compound	case	method	remark	core-level Cl 2p3/2 binding-energy shift (relative to Cl bonded to Al in gaseous AlMeCl2) [eV]	initial-state part of the Cl 2p3/2 shift (relative to Cl bonded to Al in gaseous AlMeCl2) [eV]	final-state (screening) part of the Cl 2p3/2 shift (relative to Cl bonded to Al in gaseous AlMeCl2) [eV]
a-HfO2 (6.7 OH/nm²)	Cl atom (bonded to Al, and to Hf of the surface) of intact adsorbed AlMeCl2, adsorbed at an areal density of 0.84/nm²	r²SCAN ΔSCF on r²SCAN+rVV10 geometries	not checked against measurements; one small patch, and a learned potential made the glass; partly dissociated, with a bond stretched by over 18%	-3.39	-1.84	-1.55